Relaxed structures from a DFT study of these cases:
- interstitial Cl in Ru2Al3 (I4/mmm)
- Cl on Al's site in Ru2Al3 (I4/mmm)
- off-center Cl on Ru's site in Ru2Al3 (I4/mmm)
- Cl on Al's site near Al on Ru's site in Ru2Al3 (I4/mmm)

They can include metastable forms and reference structures, such as a clean host or a free molecule. Learned potentials proposed many of the starting structures, and made any amorphous part.

A periodic cell (Al147ClRu98), relaxed in r2SCAN:
246
Lattice="0 0 -14.2891 -10.7692 -10.7692 7.1445 -10.7692 10.7692 7.1445" pbc="T T T"
Al -3.112 -3.103 -11.473
Al -3.112 3.103 -11.473
Al -3.172 0 -11.444
Al -4.627 -4.626 -9.898
Al -4.654 -1.558 -9.895
Al -4.654 1.558 -9.895
Al -4.627 4.626 -9.898
Ru -3.083 -3.079 -8.656
Ru -3.087 0 -8.677
Ru -3.083 3.079 -8.656
Ru -6.17 -3.085 -8.646
Ru -6.174 0 -8.649
Ru -6.17 3.085 -8.646
Al -10.703 -7.666 -7.145
Al -7.7 -4.62 -7.145
Al -4.614 -4.615 -7.145
Al -7.71 -1.542 -7.145
Al -4.622 -1.536 -7.145
Al -1.538 -1.529 -7.145
Al -7.71 1.542 -7.145
Al -4.622 1.536 -7.145
Al -1.538 1.529 -7.145
Al -7.7 4.62 -7.145
Al -4.614 4.615 -7.145
Al -10.703 7.666 -7.145
Ru -12.308 -6.187 -5.627
Ru -9.219 -6.157 -5.628
Ru -12.308 -3.094 -5.636
Ru -9.241 -3.086 -5.635
Ru -6.17 -3.085 -5.644
Ru -3.083 -3.079 -5.633
Ru -12.308 0 -5.639
Ru -9.244 0 -5.638
Ru -6.174 0 -5.64
Ru -3.087 0 -5.612
Ru -12.308 3.094 -5.636
Ru -9.241 3.086 -5.635
Ru -6.17 3.085 -5.644
Ru -3.083 3.079 -5.633
Ru -12.308 6.187 -5.627
Ru -9.219 6.157 -5.628
Ru -12.308 -9.19 -5.513
Ru -12.308 9.19 -5.513
Al -13.842 -4.628 -4.375
Al -10.773 -4.628 -4.375
Al -7.698 -4.622 -4.382
Al -4.627 -4.626 -4.391
Al -4.654 -1.558 -4.394
Al -13.838 -1.543 -4.377
Al -10.777 -1.543 -4.377
Al -7.713 -1.544 -4.384
Al -13.838 1.543 -4.377
Al -10.777 1.543 -4.377
Al -7.713 1.544 -4.384
Al -4.654 1.558 -4.394
Al -13.842 4.628 -4.375
Al -10.773 4.628 -4.375
Al -7.698 4.622 -4.382
Al -4.627 4.626 -4.391
Al -10.734 -7.666 -4.328
Al -10.734 7.666 -4.328
Al -12.308 -9.22 -2.772
Al -12.308 -6.15 -2.756
Al -9.219 -6.143 -2.754
Al -6.148 -6.147 -2.763
Al -15.37 -3.086 -2.777
Al -12.308 -3.083 -2.772
Al -9.245 -3.086 -2.777
Al -6.191 -3.103 -2.796
Al -3.112 -3.103 -2.817
Al -15.37 0 -2.778
Al -12.308 0 -2.773
Al -9.245 0 -2.778
Al -6.191 0 -2.799
Al -3.172 0 -2.845
Al -15.37 3.086 -2.777
Al -12.308 3.083 -2.772
Al -9.245 3.086 -2.777
Al -6.191 3.103 -2.796
Al -3.112 3.103 -2.817
Al -12.308 6.15 -2.756
Al -9.219 6.143 -2.754
Al -6.148 6.147 -2.763
Al -12.308 9.22 -2.772
Ru -4.659 -1.571 -1.558
Ru -4.659 1.571 -1.558
Ru -10.763 -7.69 -1.511
Ru -16.917 -4.614 -1.504
Ru -13.844 -4.616 -1.506
Ru -10.771 -4.616 -1.506
Ru -7.698 -4.614 -1.504
Ru -4.627 -4.612 -1.517
Ru -16.904 -1.547 -1.524
Ru -13.841 -1.54 -1.514
Ru -10.774 -1.54 -1.514
Ru -7.711 -1.547 -1.524
Ru -16.904 1.547 -1.524
Ru -13.841 1.54 -1.514
Ru -10.774 1.54 -1.514
Ru -7.711 1.547 -1.524
Ru -16.917 4.614 -1.504
Ru -13.844 4.616 -1.506
Ru -10.771 4.616 -1.506
Ru -7.698 4.614 -1.504
Ru -4.627 4.612 -1.517
Ru -10.763 7.69 -1.511
Al -12.308 -6.156 0
Al -9.233 -6.154 0
Al -18.44 -3.08 0
Al -15.374 -3.073 0
Al -12.308 -3.074 0
Al -9.242 -3.073 0
Al -6.175 -3.08 0
Al -3.143 -3.103 0
Al -20.902 0 0
Al -18.311 0 0
Al -15.366 0 0
Al -12.308 0 0
Al -9.249 0 0
Al -6.304 0 0
Al -3.713 0 0
Cl -1.538 0 0
Al -18.44 3.08 0
Al -15.374 3.073 0
Al -12.308 3.074 0
Al -9.242 3.073 0
Al -6.175 3.08 0
Al -3.143 3.103 0
Al -12.308 6.156 0
Al -9.233 6.154 0
Ru -10.763 -7.69 1.511
Ru -16.917 -4.614 1.504
Ru -13.844 -4.616 1.506
Ru -10.771 -4.616 1.506
Ru -7.698 -4.614 1.504
Ru -4.627 -4.612 1.517
Ru -16.904 -1.547 1.524
Ru -13.841 -1.54 1.514
Ru -10.774 -1.54 1.514
Ru -7.711 -1.547 1.524
Ru -16.904 1.547 1.524
Ru -13.841 1.54 1.514
Ru -10.774 1.54 1.514
Ru -7.711 1.547 1.524
Ru -16.917 4.614 1.504
Ru -13.844 4.616 1.506
Ru -10.771 4.616 1.506
Ru -7.698 4.614 1.504
Ru -4.627 4.612 1.517
Ru -10.763 7.69 1.511
Ru -19.956 -1.571 1.558
Ru -4.659 -1.571 1.558
Ru -19.956 1.571 1.558
Ru -4.659 1.571 1.558
Al -12.308 -9.22 2.772
Al -12.308 -6.15 2.756
Al -9.219 -6.143 2.754
Al -6.148 -6.147 2.763
Al -18.424 -3.103 2.796
Al -15.37 -3.086 2.777
Al -12.308 -3.083 2.772
Al -9.245 -3.086 2.777
Al -6.191 -3.103 2.796
Al -21.444 0 2.845
Al -18.424 0 2.799
Al -15.37 0 2.778
Al -12.308 0 2.773
Al -9.245 0 2.778
Al -6.191 0 2.799
Al -18.424 3.103 2.796
Al -15.37 3.086 2.777
Al -12.308 3.083 2.772
Al -9.245 3.086 2.777
Al -6.191 3.103 2.796
Al -12.308 6.15 2.756
Al -9.219 6.143 2.754
Al -6.148 6.147 2.763
Al -12.308 9.22 2.772
Al -10.734 -7.666 4.328
Al -10.734 7.666 4.328
Al -13.842 -4.628 4.375
Al -10.773 -4.628 4.375
Al -7.698 -4.622 4.382
Al -19.961 -1.558 4.394
Al -16.903 -1.544 4.384
Al -13.838 -1.543 4.377
Al -10.777 -1.543 4.377
Al -7.713 -1.544 4.384
Al -16.903 1.544 4.384
Al -13.838 1.543 4.377
Al -10.777 1.543 4.377
Al -7.713 1.544 4.384
Al -19.961 1.558 4.394
Al -13.842 4.628 4.375
Al -10.773 4.628 4.375
Al -7.698 4.622 4.382
Ru -12.308 -9.19 5.513
Ru -12.308 9.19 5.513
Ru -12.308 -6.187 5.627
Ru -9.219 -6.157 5.628
Ru -18.445 -3.085 5.644
Ru -15.374 -3.086 5.635
Ru -12.308 -3.094 5.636
Ru -9.241 -3.086 5.635
Ru -21.529 0 5.612
Ru -18.441 0 5.64
Ru -15.371 0 5.638
Ru -12.308 0 5.639
Ru -9.244 0 5.638
Ru -18.445 3.085 5.644
Ru -15.374 3.086 5.635
Ru -12.308 3.094 5.636
Ru -9.241 3.086 5.635
Ru -12.308 6.187 5.627
Ru -9.219 6.157 5.628
Al -16.915 -4.62 7.145
Al -13.841 -4.63 7.145
Al -10.774 -4.63 7.145
Al -19.993 -1.536 7.145
Al -16.906 -1.542 7.145
Al -13.84 -1.546 7.145
Al -10.775 -1.546 7.145
Al -19.993 1.536 7.145
Al -16.906 1.542 7.145
Al -13.84 1.546 7.145
Al -10.775 1.546 7.145
Al -16.915 4.62 7.145
Al -13.841 4.63 7.145
Al -10.774 4.63 7.145
Ru -18.445 -3.085 8.646
Ru -18.441 0 8.649
Ru -18.445 3.085 8.646
Ru -15.374 -3.086 8.654
Ru -21.529 0 8.677
Ru -15.371 0 8.651
Ru -15.374 3.086 8.654
Al -19.961 -1.558 9.895
Al -16.903 -1.544 9.905
Al -16.903 1.544 9.905
Al -19.961 1.558 9.895
Al -21.444 0 11.444
Al -18.424 -3.103 11.494
Al -18.424 0 11.49
Al -18.424 3.103 11.494
Ru -19.956 -1.571 12.731
Ru -19.956 1.571 12.731

A periodic cell (Al146ClRu98), relaxed in r2SCAN:
245
Lattice="0 0 -14.2891 -10.7692 -10.7692 7.1445 -10.7692 10.7692 7.1445" pbc="T T T"
Ru -1.519 1.515 -12.783
Ru -1.562 -1.563 -12.747
Al -3.085 -0.012 -11.507
Al -4.616 -4.617 -9.917
Al -4.621 -1.546 -9.912
Al -4.616 1.54 -9.912
Al -1.54 1.534 -9.913
Al -4.617 4.617 -9.91
Ru -6.157 -6.153 -8.659
Ru -6.155 -3.078 -8.654
Ru -6.154 0 -8.656
Ru -3.078 -0.003 -8.658
Ru -6.153 3.077 -8.654
Ru -3.074 3.075 -8.658
Ru -6.151 6.152 -8.657
Al -7.685 -7.671 -7.145
Al -7.688 -4.61 -7.145
Al -4.62 -4.621 -7.145
Al -7.694 -1.537 -7.145
Al -4.617 -1.538 -7.145
Al -7.693 1.536 -7.145
Al -4.614 1.537 -7.145
Al -1.534 1.533 -7.145
Al -7.694 4.615 -7.145
Al -4.614 4.613 -7.145
Al -7.678 7.679 -7.145
Ru -6.157 -6.153 -5.63
Ru -12.315 -6.142 -5.623
Ru -9.223 -6.142 -5.623
Ru -12.308 -3.077 -5.631
Ru -9.23 -3.077 -5.631
Ru -6.155 -3.078 -5.635
Ru -12.308 -0.001 -5.632
Ru -9.231 -0.001 -5.632
Ru -6.154 0 -5.633
Ru -3.078 -0.003 -5.631
Ru -12.308 3.074 -5.633
Ru -9.231 3.074 -5.633
Ru -6.153 3.077 -5.635
Ru -3.074 3.075 -5.631
Ru -12.309 6.148 -5.632
Ru -9.229 6.148 -5.632
Ru -6.151 6.152 -5.633
Ru -9.207 9.206 -5.603
Al -13.847 -7.679 -4.358
Al -7.692 -7.679 -4.358
Al -13.854 -4.605 -4.367
Al -10.769 -4.607 -4.363
Al -7.685 -4.605 -4.367
Al -4.616 -4.617 -4.372
Al -13.846 -1.537 -4.374
Al -10.769 -1.537 -4.372
Al -7.692 -1.537 -4.374
Al -4.621 -1.546 -4.377
Al -13.847 1.538 -4.375
Al -10.769 1.538 -4.374
Al -7.691 1.538 -4.375
Al -4.616 1.54 -4.377
Al -1.54 1.534 -4.376
Al -13.846 4.613 -4.375
Al -10.769 4.613 -4.374
Al -7.692 4.613 -4.375
Al -4.617 4.617 -4.379
Al -13.85 7.686 -4.376
Al -10.769 7.676 -4.369
Al -7.689 7.686 -4.376
Al -10.769 -7.659 -4.35
Al -10.769 10.697 -4.313
Al -6.152 -6.152 -2.765
Al -12.315 -6.14 -2.763
Al -9.223 -6.14 -2.763
Al -15.38 -3.078 -2.771
Al -12.309 -3.073 -2.767
Al -9.23 -3.073 -2.767
Al -6.158 -3.078 -2.771
Al -15.386 0.002 -2.773
Al -12.309 0.002 -2.77
Al -9.229 0.002 -2.77
Al -6.152 0.002 -2.773
Al -3.085 -0.012 -2.782
Al -15.387 3.078 -2.773
Al -12.31 3.075 -2.77
Al -9.229 3.075 -2.77
Al -6.151 3.078 -2.773
Al -12.312 6.148 -2.769
Al -9.227 6.148 -2.769
Al -6.153 6.152 -2.772
Al -12.327 9.205 -2.762
Al -9.211 9.205 -2.762
Ru -10.769 -7.694 -1.523
Ru -7.695 -7.694 -1.514
Ru -13.848 -4.612 -1.507
Ru -10.769 -4.612 -1.509
Ru -7.69 -4.612 -1.507
Ru -4.618 -4.617 -1.512
Ru -1.562 -1.563 -1.542
Ru -16.908 -1.544 -1.517
Ru -13.845 -1.535 -1.511
Ru -10.769 -1.535 -1.512
Ru -7.693 -1.535 -1.511
Ru -4.63 -1.544 -1.517
Ru -16.944 1.542 -1.519
Ru -13.856 1.539 -1.511
Ru -10.769 1.538 -1.51
Ru -7.683 1.539 -1.511
Ru -4.595 1.542 -1.519
Ru -1.519 1.515 -1.506
Ru -13.85 4.612 -1.511
Ru -10.769 4.611 -1.512
Ru -7.688 4.612 -1.511
Ru -13.853 7.683 -1.505
Ru -10.769 7.683 -1.508
Ru -7.686 7.683 -1.505
Ru -10.769 10.757 -1.526
Al -9.235 -9.236 0
Al -12.306 -6.155 0
Al -9.232 -6.155 0
Al -6.155 -6.156 0
Al -15.384 -3.075 0
Al -12.307 -3.072 0
Al -9.231 -3.072 0
Al -6.155 -3.075 0
Al -3.091 -3.09 0
Al -18.404 -0.045 0
Al -15.388 0.001 0
Al -12.309 0.002 0
Al -9.229 0.002 0
Al -6.15 0.001 0
Al -3.134 -0.045 0
Al -15.391 3.075 0
Al -12.31 3.075 0
Al -9.228 3.075 0
Al -6.148 3.075 0
Al -12.308 6.147 0
Al -9.23 6.147 0
Al -6.149 6.148 0
Al -12.308 9.225 0
Al -9.23 9.225 0
Ru -10.769 -7.694 1.523
Ru -7.695 -7.694 1.514
Ru -13.848 -4.612 1.507
Ru -10.769 -4.612 1.509
Ru -7.69 -4.612 1.507
Ru -4.618 -4.617 1.512
Ru -16.908 -1.544 1.517
Ru -13.845 -1.535 1.511
Ru -10.769 -1.535 1.512
Ru -7.693 -1.535 1.511
Ru -4.63 -1.544 1.517
Ru -20.019 1.515 1.506
Ru -16.944 1.542 1.519
Ru -13.856 1.539 1.511
Ru -10.769 1.538 1.51
Ru -7.683 1.539 1.511
Ru -4.595 1.542 1.519
Ru -13.85 4.612 1.511
Ru -10.769 4.611 1.512
Ru -7.688 4.612 1.511
Ru -13.853 7.683 1.505
Ru -10.769 7.683 1.508
Ru -7.686 7.683 1.505
Ru -10.769 10.757 1.526
Al -6.152 -6.152 2.765
Al -12.315 -6.14 2.763
Al -9.223 -6.14 2.763
Al -15.38 -3.078 2.771
Al -12.309 -3.073 2.767
Al -9.23 -3.073 2.767
Al -6.158 -3.078 2.771
Al -18.454 -0.012 2.782
Al -15.386 0.002 2.773
Al -12.309 0.002 2.77
Al -9.229 0.002 2.77
Al -6.152 0.002 2.773
Al -15.387 3.078 2.773
Al -12.31 3.075 2.77
Al -9.229 3.075 2.77
Al -6.151 3.078 2.773
Al -12.312 6.148 2.769
Al -9.227 6.148 2.769
Al -6.153 6.152 2.772
Al -12.327 9.205 2.762
Al -9.211 9.205 2.762
Al -10.769 -7.659 4.35
Al -10.769 10.697 4.313
Al -13.847 -7.679 4.358
Al -7.692 -7.679 4.358
Al -13.854 -4.605 4.367
Al -10.769 -4.607 4.363
Al -7.685 -4.605 4.367
Al -16.917 -1.546 4.377
Al -13.846 -1.537 4.374
Al -10.769 -1.537 4.372
Al -7.692 -1.537 4.374
Al -19.999 1.534 4.376
Al -16.922 1.54 4.377
Al -13.847 1.538 4.375
Al -10.769 1.538 4.374
Al -7.691 1.538 4.375
Al -13.846 4.613 4.375
Al -10.769 4.613 4.374
Al -7.692 4.613 4.375
Al -13.85 7.686 4.376
Al -10.769 7.676 4.369
Al -7.689 7.686 4.376
Ru -15.381 -6.153 5.63
Ru -12.315 -6.142 5.623
Ru -9.223 -6.142 5.623
Ru -15.383 -3.078 5.635
Ru -12.308 -3.077 5.631
Ru -9.23 -3.077 5.631
Ru -18.46 -0.003 5.631
Ru -15.385 0 5.633
Ru -12.308 -0.001 5.632
Ru -9.231 -0.001 5.632
Ru -15.385 3.077 5.635
Ru -12.308 3.074 5.633
Ru -9.231 3.074 5.633
Ru -12.309 6.148 5.632
Ru -9.229 6.148 5.632
Ru -9.207 9.206 5.603
Cl -10.769 -10.163 7.145
Al -13.853 -7.671 7.145
Al -10.769 -7.48 7.145
Al -13.85 -4.61 7.145
Al -10.769 -4.592 7.145
Al -16.921 -1.538 7.145
Al -13.844 -1.537 7.145
Al -10.769 -1.537 7.145
Al -16.924 1.537 7.145
Al -13.845 1.536 7.145
Al -10.769 1.536 7.145
Al -13.844 4.615 7.145
Al -10.769 4.618 7.145
Al -10.769 7.706 7.145
Ru -15.381 -6.153 8.659
Ru -15.383 -3.078 8.654
Ru -18.46 -0.003 8.658
Ru -15.385 0 8.656
Ru -15.385 3.077 8.654
Al -16.917 -1.546 9.912
Al -19.999 1.534 9.913
Al -16.922 1.54 9.912
Al -18.454 -0.012 11.507
Ru -20.019 1.515 12.783

A periodic cell (Al146ClRu98), relaxed in r2SCAN:
245
Lattice="0 0 -14.2891 -10.7692 -10.7692 7.1445 -10.7692 10.7692 7.1445" pbc="T T T"
Ru -1.543 -1.534 -12.772
Ru -1.541 1.54 -12.776
Al -3.084 -3.077 -11.511
Al -3.086 0.009 -11.512
Al -3.079 3.078 -11.517
Al -4.62 -4.617 -9.916
Al -4.62 -1.537 -9.916
Al -1.546 -1.531 -9.921
Al -4.622 1.545 -9.914
Al -4.616 4.613 -9.912
Ru -6.156 -6.155 -8.655
Ru -6.157 -3.077 -8.655
Ru -3.083 -3.077 -8.658
Ru -6.156 0.002 -8.655
Ru -3.083 0.006 -8.661
Ru -6.159 3.082 -8.655
Ru -3.079 3.08 -8.655
Ru -6.173 6.15 -8.652
Al -1.553 -1.524 -7.163
Al -10.769 -10.756 -7.129
Al -10.769 -7.695 -7.141
Al -7.694 -7.693 -7.142
Al -7.695 -4.617 -7.145
Al -7.695 -1.537 -7.145
Al -4.61 -1.54 -7.148
Al -10.769 1.541 -7.141
Al -7.694 1.539 -7.142
Al -4.617 1.54 -7.148
Al -1.537 1.533 -7.148
Al -10.769 4.602 -7.129
Al -7.691 4.614 -7.134
Al -4.616 4.617 -7.142
Al -10.769 7.692 -6.978
Ru -9.228 -9.229 -5.631
Ru -12.308 -6.154 -5.631
Ru -9.231 -6.154 -5.631
Ru -6.156 -6.156 -5.638
Ru -12.309 -3.077 -5.633
Ru -9.23 -3.077 -5.633
Ru -6.152 -3.077 -5.636
Ru -12.308 0 -5.631
Ru -9.231 0 -5.631
Ru -6.156 0.002 -5.638
Ru -3.079 0.003 -5.638
Ru -12.31 3.076 -5.631
Ru -9.228 3.076 -5.631
Ru -6.151 3.074 -5.634
Ru -3.079 3.079 -5.638
Ru -12.312 6.15 -5.628
Ru -9.227 6.15 -5.628
Ru -6.153 6.152 -5.631
Al -10.769 -10.762 -4.366
Al -10.769 -7.69 -4.371
Al -7.691 -7.691 -4.372
Al -13.848 -4.615 -4.374
Al -10.769 -4.614 -4.373
Al -7.69 -4.615 -4.374
Al -13.848 -1.539 -4.374
Al -10.769 -1.54 -4.373
Al -7.69 -1.539 -4.374
Al -4.627 -1.522 -4.389
Al -13.848 1.537 -4.372
Al -10.769 1.536 -4.371
Al -7.691 1.537 -4.372
Al -4.615 1.539 -4.375
Al -1.555 1.55 -4.389
Al -13.855 4.606 -4.367
Al -10.769 4.608 -4.366
Al -7.683 4.606 -4.367
Al -4.614 4.614 -4.372
Al -10.769 7.692 -4.321
Al -12.309 -9.226 -2.771
Al -9.229 -9.226 -2.771
Al -12.309 -6.152 -2.77
Al -9.229 -6.152 -2.77
Al -15.394 -3.077 -2.771
Al -12.311 -3.077 -2.77
Al -9.228 -3.077 -2.77
Al -6.144 -3.077 -2.771
Al -3.146 -3.077 -2.809
Al -15.386 0.002 -2.767
Al -12.309 -0.002 -2.77
Al -9.229 -0.002 -2.77
Al -6.153 0.002 -2.767
Al -3.071 -0.006 -2.78
Al -15.391 3.07 -2.77
Al -12.309 3.072 -2.771
Al -9.229 3.072 -2.771
Al -6.147 3.07 -2.77
Al -3.079 3.076 -2.767
Al -12.315 6.147 -2.776
Al -9.224 6.147 -2.776
Ru -10.769 -10.764 -1.514
Ru -10.769 -7.689 -1.51
Ru -7.691 -7.69 -1.51
Ru -13.856 -4.613 -1.512
Ru -10.769 -4.613 -1.512
Ru -7.683 -4.613 -1.512
Ru -16.942 -1.535 -1.507
Ru -13.856 -1.541 -1.512
Ru -10.769 -1.541 -1.512
Ru -7.683 -1.541 -1.512
Ru -4.596 -1.535 -1.507
Ru -16.928 1.533 -1.511
Ru -13.848 1.536 -1.51
Ru -10.769 1.535 -1.51
Ru -7.691 1.536 -1.51
Ru -4.61 1.533 -1.511
Ru -1.542 1.519 -1.507
Ru -13.852 4.61 -1.517
Ru -10.769 4.61 -1.514
Ru -7.687 4.61 -1.517
Ru -4.613 4.614 -1.51
Ru -10.769 7.692 -1.542
Al -12.309 -6.151 -0.001
Al -9.229 -6.151 -0.001
Al -6.153 -6.153 0.002
Al -18.448 -3.077 0.016
Al -15.388 -3.077 0.004
Al -12.31 -3.077 0.001
Al -9.229 -3.077 0.001
Al -6.151 -3.077 0.004
Al -3.09 -3.077 0.016
Al -18.46 0.002 0.011
Al -15.386 -0.001 0.002
Al -12.309 -0.003 -0.001
Al -9.229 -0.003 -0.001
Al -6.153 -0.001 0.002
Al -3.079 0.002 0.011
Al -15.386 3.075 -0.003
Al -12.306 3.082 -0.004
Al -9.233 3.082 -0.004
Al -6.152 3.075 -0.003
Al -3.076 3.076 0.002
Al -12.322 6.139 -0.019
Al -9.216 6.139 -0.019
Al -15.379 6.156 -0.004
Al -6.159 6.156 -0.004
Ru -10.769 7.692 1.389
Ru -10.769 -7.695 1.509
Ru -7.69 -7.69 1.507
Ru -13.847 -4.616 1.513
Ru -10.769 -4.617 1.512
Ru -7.692 -4.616 1.513
Ru -4.617 -4.618 1.513
Ru -19.996 -1.534 1.517
Ru -16.922 -1.536 1.513
Ru -13.847 -1.538 1.513
Ru -10.769 -1.537 1.512
Ru -7.692 -1.538 1.513
Ru -4.617 -1.536 1.513
Ru -16.92 1.541 1.51
Ru -13.848 1.536 1.507
Ru -10.769 1.541 1.509
Ru -7.69 1.536 1.507
Ru -4.618 1.541 1.51
Ru -13.849 4.613 1.507
Ru -10.769 4.625 1.529
Ru -7.69 4.613 1.507
Ru -4.613 4.613 1.507
Ru -13.836 7.692 1.529
Ru -7.702 7.692 1.529
Ru -10.769 10.759 1.529
Al -12.301 6.16 2.746
Al -9.237 6.16 2.746
Al -12.301 9.225 2.746
Al -9.237 9.225 2.746
Al -12.307 -6.156 2.771
Al -9.231 -6.156 2.771
Al -6.155 -6.155 2.772
Al -18.454 -3.077 2.778
Al -15.382 -3.077 2.773
Al -12.306 -3.077 2.772
Al -9.232 -3.077 2.772
Al -6.156 -3.077 2.773
Al -18.452 0.009 2.777
Al -15.383 0.002 2.772
Al -12.307 0.002 2.771
Al -9.231 0.002 2.771
Al -6.155 0.002 2.772
Al -15.385 3.077 2.769
Al -12.324 3.065 2.756
Al -9.214 3.065 2.756
Al -6.154 3.077 2.769
Al -15.396 6.137 2.756
Al -6.142 6.137 2.756
Al -10.769 -10.7 4.335
Al -10.769 4.547 4.335
Al -10.769 -7.702 4.374
Al -16.919 -4.617 4.373
Al -13.844 -4.617 4.375
Al -10.769 -4.618 4.374
Al -7.695 -4.617 4.375
Al -19.993 -1.531 4.368
Al -16.919 -1.537 4.373
Al -13.844 -1.537 4.375
Al -10.769 -1.535 4.374
Al -7.695 -1.537 4.375
Al -16.917 1.545 4.375
Al -13.848 1.539 4.377
Al -10.769 1.548 4.374
Al -7.69 1.539 4.377
Al -16.922 4.613 4.377
Al -13.841 4.621 4.365
Al -7.698 4.621 4.365
Cl -10.769 7.692 4.622
Ru -12.306 -6.163 5.633
Ru -9.233 -6.163 5.633
Ru -18.456 -3.077 5.631
Ru -15.381 -3.077 5.634
Ru -12.306 -3.077 5.633
Ru -9.233 -3.077 5.633
Ru -18.456 0.006 5.628
Ru -15.382 0.002 5.634
Ru -12.306 0.01 5.633
Ru -9.233 0.01 5.633
Ru -15.379 3.082 5.634
Ru -12.311 3.096 5.638
Ru -9.227 3.096 5.638
Ru -15.366 6.15 5.638
Ru -12.262 6.199 5.594
Ru -9.276 6.199 5.594
Ru -12.262 9.185 5.594
Ru -9.276 9.185 5.594
Al -13.843 -4.617 7.144
Al -10.769 -4.618 7.146
Al -19.985 -1.524 7.126
Al -16.928 -1.54 7.141
Al -13.843 -1.537 7.144
Al -10.769 -1.536 7.146
Al -20.002 1.533 7.141
Al -16.922 1.54 7.141
Al -13.845 1.539 7.147
Al -13.848 4.614 7.155
Ru -15.387 -3.077 8.653
Ru -18.459 0.003 8.651
Ru -15.382 0.002 8.651
Ru -15.387 3.074 8.655
Al -16.911 -1.522 9.9
Al -16.923 1.539 9.914
Al -19.983 1.55 9.9
Al -18.393 -3.077 11.48
Al -18.467 -0.006 11.509
Al -18.459 3.076 11.522
Ru -19.996 1.519 12.782
